Simulation summary

amorphous phase of In-Ga-Zn-O with 2:1:2 cation stoichiometry, O atom (neighbours Ga at 1.88 Å (which has 4 O), In at 2.06 Å (4 O), In at 2.23 Å (6 O); 1.68 Å from the defect) at an O vacancy (charge +2; the missing O was bonded to 1 In, 1 Ga and 1 Zn; nearest metals Ga at 1.9 Å, Zn at 2.0 Å, In at 2.6 Å, Ga at 3.3 Å and Ga at 3.3 Å) by r2SCAN ΔSCF (remark: not checked against measurements; a learned potential made the glass; includes a lasting rearrangement of the glass; without the cell's charged background, about 0.2 eV higher per unit of positive charge) -> core-level O 1s binding-energy shift (relative to its element's mean in the defect-free film) 0.20 eV
(2×2) phase of fcc-site O on Ir(111) at 1/4 ML coverage, O atom (bonded to N) of intact adsorbed Co(CO)3(NO), adsorption density 0.98 nm⁻² by r2SCAN ΔSCF on r2SCAN+rVV10 geometries (remark: not checked against measurements; partly dissociated, with a bond stretched by over 18%; at best metastable, as a reacted form is lower) -> core-level O 1s binding-energy shift (relative to O bonded to N in gaseous Co(CO)3(NO), after adding the adsorbate-free surface's work function) -3.45 eV, initial-state part of the O 1s shift (relative to O bonded to N in gaseous Co(CO)3(NO), after adding the adsorbate-free surface's work function) -0.48 eV, final-state (screening) part of the O 1s shift (relative to O bonded to N in gaseous Co(CO)3(NO), after adding the adsorbate-free surface's work function) -2.97 eV